First-principles data

DFT-r2SCAN run on trigonal MoVP2 (10-10) (No. 164), 5.4 Å thick film finished: mean distance to the nearest neighbour = 2.365 Å, distance between the film's outermost nuclei = 4.700 Å, shortest distance between two atoms = 2.337 Å